## calcium chromium boride (CaCr2B6) (Immm)
HSEsol results
density of states within about 0.4 eV of the Fermi level: 0.317 states/eV per atom

## titanium carbide (Ti8C5) (R-3m)
HSE06 results
density of states within about 0.4 eV of the Fermi level: 0.335 states/eV per atom

## zirconium nickel silicide (ZrNiSi2) (Cmcm), Cu on the Ni site (CuNi), substituted fraction x = 1/8
r2SCAN results
density of states within about 0.4 eV of the Fermi level: 0.251 states/eV per atom

## Pt2PdTe4Se2 (Cm)
rVV10 results
density of states within about 0.4 eV of the Fermi level: 0.397 states/eV per atom
energy of mixing from Pt2PdTe6 and Pt2PdSe6 in the P-31m structure: 9.549 meV/atom

## Sc4Ru3Pd intermetallic (P4/mmm)
HISS results
density of states within about 0.4 eV of the Fermi level: 0.390 states/eV per atom

## LaRhNiAl2 intermetallic (Cmme), Cu on the Rh site (CuRh), substituted fraction x = 1/6
r²SCAN+SOC results
density of states within about 0.4 eV of the Fermi level: 0.639 states/eV per atom

## La2Ir2Ga3 (C2/m)
r²SCAN+SOC results
density of states within about 0.4 eV of the Fermi level: 0.528 states/eV per atom

## ZrFeNi4 intermetallic (F-43m)
r²SCAN-L results
density of states within about 0.4 eV of the Fermi level: 1.067 states/eV per atom
spin polarisation near the Fermi level: -60.47 %
largest spin moment on one atom: 2.908 μB

## Ta4GaTe4Se4 (F-43m), Pb on the Ga site (PbGa), substituted fraction x = 1/4
HISS results
density of states within about 0.4 eV of the Fermi level: 0.519 states/eV per atom

## iron oxide (Fe2O3) (R-3c), Be on the Fe site (BeFe), doped with 25% beryllium
r2SCAN results
density of states within about 0.4 eV of the Fermi level: 0.306 states/eV per atom
spin polarisation near the Fermi level: -99.55 %
net spin moment of the cell: 8 μB
largest spin moment on one atom: 3.975 μB

## calcium chromium fluoride (CaCrF6) (R-3)
PBEsol results
density of states within about 0.4 eV of the Fermi level: 0.513 states/eV per atom
spin polarisation near the Fermi level: 100 %
largest spin moment on one atom: 1.687 μB

## Nb3S4 (P63/m)
HISS results
density of states within about 0.4 eV of the Fermi level: 0.272 states/eV per atom

## HfPt9Zn2 intermetallic (P4/mmm), Pd on the Pt site (PdPt) (site 3 of 4), substituted fraction x = 1/18
vdW-DF2 results
density of states within about 0.4 eV of the Fermi level: 0.832 states/eV per atom

## titanium tantalum vanadium germanide (TiTaV2Ge2) (P4mm)
LDA results
density of states within about 0.4 eV of the Fermi level: 0.548 states/eV per atom

## B2 NiMn (Pm-3m), Co substituting for Mn, 1 in 16
PBEsol results
density of states within about 0.4 eV of the Fermi level: 0.877 states/eV per atom
spin polarisation near the Fermi level: -40.54 %
net spin moment of the cell: 66.63 μB
largest spin moment on one atom: 3.423 μB

## Sr2Pd5Au5 intermetallic (Pmmm), Ba on the Sr site (BaSr) (next to 6 Au and 12 Pd), substituted fraction x = 1/4
HSE06 results
density of states within about 0.4 eV of the Fermi level: 0.238 states/eV per atom

## YB (R-3m), neutral Y interstitial, 28-atom cell
r²SCAN+D3(BJ)-ATM results
density of states within about 0.4 eV of the Fermi level: 0.588 states/eV per atom

## MgHfPd2 intermetallic (P63/mmc), neutral Pd-on-Mg antisite defect (PdMg), 32-atom supercell
HSE03 results
density of states within about 0.4 eV of the Fermi level: 0.470 states/eV per atom

## UV2 (Fd-3m)
TM results
remark: doubtful: the average over energy may be far from the value at the Fermi level itself, and can even change the other way
density of states within about 0.4 eV of the Fermi level: 1.732 states/eV per atom

## Co8Pt intermetallic (I4/mmm), neutral O interstitial (O_{i}), 27-atom supercell
HSE06 results
remark: doubtful: the cells may be in different spin or electronic states, so their differences needn't come from the stated change
density of states within about 0.4 eV of the Fermi level: 0.268 states/eV per atom
spin polarisation near the Fermi level: -28.81 %
net spin moment of the cell: 48.22 μB
largest spin moment on one atom: 2.195 μB

## thallium cobalt fluoride (TlCoF6) (R-3)
WC results
remark: doubtful: the run may have ended in a false, metastable or unconverged electronic or spin state
density of states within about 0.4 eV of the Fermi level: 0.484 states/eV per atom
spin polarisation near the Fermi level: -69.06 %
largest spin moment on one atom: 3.013 μB

## W4Ge3Si5 (Amm2)
LDA results
density of states within about 0.4 eV of the Fermi level: 0.178 states/eV per atom

## MgLa2Y intermetallic (C2/m), neutral Mg-on-Y antisite defect (MgY), 32-atom supercell
r²SCAN+SOC results
density of states within about 0.4 eV of the Fermi level: 1.181 states/eV per atom

## orthorhombic Mo2C, Si on the C site (SiC), doped with 25% silicon
LDA results
density of states within about 0.4 eV of the Fermi level: 0.646 states/eV per atom

## MgLaAgIn intermetallic (F-43m), Sn on the In site (SnIn), substituted fraction x = 1/8
r2SCAN results
density of states within about 0.4 eV of the Fermi level: 0.388 states/eV per atom

## TaNbN2 (P-3m1)
SCAN results
density of states within about 0.4 eV of the Fermi level: 0.263 states/eV per atom

## MgPd7As2Te2 (I4/mmm)
TM results
density of states within about 0.4 eV of the Fermi level: 0.414 states/eV per atom

## CeNi2P2 (I4/mmm), neutral Ce vacancy, 25-atom cell
optB86b-vdW results
remark: doubtful: the average over energy may be far from the value at the Fermi level itself, and can even change the other way
density of states within about 0.4 eV of the Fermi level: 1.517 states/eV per atom

## MnPtNi2 intermetallic (I-4m2), Cu on the Pt site (CuPt), substituted fraction x = 1/8
PBEsol results
density of states within about 0.4 eV of the Fermi level: 1.207 states/eV per atom
net spin moment of the cell: 0.089 μB
largest spin moment on one atom: 3.123 μB

## body-centered cubic Sr, neutral O interstitial (O_{i}), 32-atom supercell
PBEsol results
density of states within about 0.4 eV of the Fermi level: 1.304 states/eV per atom

## TiPt4Se10 (P-3m1), Ga substituting for Pt (site 1 of 2), 1 in 12
r²SCAN+D3(BJ)-ATM results
density of states within about 0.4 eV of the Fermi level: 0.237 states/eV per atom

## pyrite-type PdSe2, Mo on the Pd site (MoPd), substituted fraction x = 1/8
HSE06 results
density of states within about 0.4 eV of the Fermi level: 0.442 states/eV per atom